Simulation summary

1. F6 Mg1 Mn1 V1 (P42nm): r2SCAN+U and HSE06 ε_inf 2.20, ε_ion 3.24, index of refraction (n) 1.48, n_max − n_min 0.027, sub-bandgap reflectance 0.038, electronic polarizability 7.48 Å³ per formula unit
2. ZnGa2TeS3 (P1): DFT-r2SCAN ε_inf 6.35, ε_ion 3.22, index of refraction (n) 2.52, n_max − n_min 0.055, sub-bandgap reflectance 0.186, electronic polarizability 25.1 Å³ per formula unit
3. Ag2 Cd1 Si1 Te4 (I-42m): r2SCAN and r2SCAN+rVV10 ε_inf 9.36, ε_ion 2.35, index of refraction (n) 3.06, n_max − n_min 0.048, sub-bandgap reflectance 0.257, electronic polarizability 43.5 Å³ per formula unit
4. Cs2 F6 Nb1 (C2/m): PBEsol+U ε_inf 2.41, ε_ion 6.25, index of refraction (n) 1.55, n_max − n_min 0.028, sub-bandgap reflectance 0.047, electronic polarizability 13.1 Å³ per formula unit
5. In1 La1 O4 Sr1 (Pca21): DFT-r2SCAN ε_inf 4.03, ε_ion 13.8, index of refraction (n) 2.01, n_max − n_min 0.004, sub-bandgap reflectance 0.112, electronic polarizability 13.1 Å³ per formula unit
6. rubidium tetrafluoroborate (Pnma): DFT-HSE06 ε_inf 1.81, index of refraction (n) 1.34, n_max − n_min 0.003, sub-bandgap reflectance 0.022, electronic polarizability 4.59 Å³ per formula unit [observed: refractive index 1.333 (at 589 nm)]
7. O4 Ti1 W1 (P2/m): r2SCAN+U and PBEsol+U ε_inf 7.37, ε_ion 52.7, index of refraction (n) 2.72, n_max − n_min 0.110, sub-bandgap reflectance 0.213, electronic polarizability 10.8 Å³ per formula unit
8. Bi1 Cs2 F6 Rb1 (Fm-3m): DFT-HSE06 ε_inf 2.21, index of refraction (n) 1.49, n_max − n_min 0.000, sub-bandgap reflectance 0.038, electronic polarizability 16.2 Å³ per formula unit
9. sulvanite-type copper niobium selenide: DFT-r2SCAN ε_inf 6.94, ε_ion 0.27, index of refraction (n) 2.64, n_max − n_min 0.000, sub-bandgap reflectance 0.202, electronic polarizability 28.8 Å³ per formula unit
10. Cu1 La1 P2 Zn1 (P3m1): DFT-HSE06 ε_inf 14.0, index of refraction (n) 3.74, n_max − n_min 0.228, sub-bandgap reflectance 0.334, electronic polarizability 18.7 Å³ per formula unit
11. Zr2(AsO4)2(SO4) (Cc): DFT-r2SCAN ε_inf 2.86, ε_ion 5.99, index of refraction (n) 1.69, n_max − n_min 0.031, sub-bandgap reflectance 0.066, electronic polarizability 25.7 Å³ per formula unit
12. lanthanum gallate (I4/mcm): DFT-r2SCAN (remark: has imaginary modes) ε_inf 4.67, index of refraction (n) 2.16, n_max − n_min 0.063, sub-bandgap reflectance 0.135, electronic polarizability 7.72 Å³ per formula unit, largest ωLO among the polar modes 681 cm^-1
13. γ-Sr2GeSe4: r2SCAN and r2SCAN+rVV10 ε_inf 5.53, ε_ion 5.49, index of refraction (n) 2.35, n_max − n_min 0.080, sub-bandgap reflectance 0.163, electronic polarizability 28.9 Å³ per formula unit
14. O20 Sn9 Ti1 (C2/m): DFT-HSE06 ε_inf 4.09, index of refraction (n) 2.02, n_max − n_min 0.117, sub-bandgap reflectance 0.114, electronic polarizability 43.3 Å³ per formula unit
15. Al3O3N (R-3m): DFT-HSE06 ε_inf 3.35, index of refraction (n) 1.83, n_max − n_min 0.014, sub-bandgap reflectance 0.086, electronic polarizability 6.67 Å³ per formula unit
16. Gd3 O7 Sb1 (Cmcm): r2SCAN and HSE06 ε_inf 3.89, ε_ion 23.9, index of refraction (n) 1.97, n_max − n_min 0.007, sub-bandgap reflectance 0.107, electronic polarizability 17.7 Å³ per formula unit
17. Tb3Au3Sb4 (I-43d): DFT-r2SCAN ε_inf 22.8, ε_ion 7.55, index of refraction (n) 4.78, n_max − n_min 0.000, sub-bandgap reflectance 0.428, electronic polarizability 51.0 Å³ per formula unit
18. Ca2 Mo1 O6 Zn1 (P21/c): DFT-HSE06 ε_inf 4.59, index of refraction (n) 2.14, n_max − n_min 0.030, sub-bandgap reflectance 0.132, electronic polarizability 15.0 Å³ per formula unit
19. CuInGa4Se8 (P-42m): r2SCAN and r2SCAN+rVV10 ε_inf 7.91, ε_ion 3.22, index of refraction (n) 2.81, n_max − n_min 0.040, sub-bandgap reflectance 0.226, electronic polarizability 56.3 Å³ per formula unit
20. KSmSe2 (R-3m): DFT-HSE06 ε_inf 4.96, index of refraction (n) 2.23, n_max − n_min 0.297, sub-bandgap reflectance 0.145, electronic polarizability 16.1 Å³ per formula unit
21. gamma-palladium(II) chloride (P21/c): DFT-HSE06 ε_inf 4.86, index of refraction (n) 2.20, n_max − n_min 0.636, sub-bandgap reflectance 0.141, electronic polarizability 8.73 Å³ per formula unit [observed: refractive index 2.5 (monoclinic, at 589 nm, greatest principal value)]
22. yttrium hexacyanocobaltate (P63/mmc): DFT-HSE06 ε_inf 2.26, index of refraction (n) 1.50, n_max − n_min 0.039, sub-bandgap reflectance 0.040, electronic polarizability 21.8 Å³ per formula unit
23. Ca1 Mo2 O7 (P21): DFT-r2SCAN ε_inf 2.78, ε_ion 3.01, index of refraction (n) 1.67, n_max − n_min 0.101, sub-bandgap reflectance 0.062, electronic polarizability 16.4 Å³ per formula unit
24. Bi1 Cr1 Se3 (P21/m): DFT-HSE06 ε_inf 11.7, index of refraction (n) 3.43, n_max − n_min 1.033, sub-bandgap reflectance 0.301, electronic polarizability 23.3 Å³ per formula unit
25. Ge1 In2 Mg1 N4 (I-42m): DFT-HSE06 ε_inf 5.60, index of refraction (n) 2.37, n_max − n_min 0.035, sub-bandgap reflectance 0.165, electronic polarizability 15.7 Å³ per formula unit
26. Bi7 O18 Ta3 (C2/m): DFT-r2SCAN (remark: has imaginary modes) ε_inf 5.73, index of refraction (n) 2.39, n_max − n_min 0.108, sub-bandgap reflectance 0.169, electronic polarizability 59.7 Å³ per formula unit, largest ωLO among the polar modes 877 cm^-1
27. Se1 Te1 Zn2 (P-4m2): DFT-HSE06 ε_inf 6.73, index of refraction (n) 2.59, n_max − n_min 0.002, sub-bandgap reflectance 0.197, electronic polarizability 15.8 Å³ per formula unit
28. La3 O7 W1 (P21/m): r2SCAN+U and HSE06 ε_inf 4.63, index of refraction (n) 2.15, n_max − n_min 0.156, sub-bandgap reflectance 0.134, electronic polarizability 21.4 Å³ per formula unit, largest ωLO among the polar modes 695 cm^-1
29. Co2PdRhO6 (R3): DFT-HSE06 ε_inf 10.7, index of refraction (n) 3.27, n_max − n_min 0.227, sub-bandgap reflectance 0.282, electronic polarizability 18.2 Å³ per formula unit
30. YBi3S6 (P21/m): r2SCAN and r2SCAN+rVV10 ε_inf 9.65, ε_ion 24.2, index of refraction (n) 3.11, n_max − n_min 0.158, sub-bandgap reflectance 0.263, electronic polarizability 44.4 Å³ per formula unit
31. CuInSiS4 (I-4): DFT-HSE06 ε_inf 5.58, index of refraction (n) 2.36, n_max − n_min 0.013, sub-bandgap reflectance 0.164, electronic polarizability 22.0 Å³ per formula unit
32. Al1 As2 K2 Na1 (Ibam): r2SCAN and r2SCAN+rVV10 ε_inf 5.73, ε_ion 4.38, index of refraction (n) 2.39, n_max − n_min 0.299, sub-bandgap reflectance 0.169, electronic polarizability 23.3 Å³ per formula unit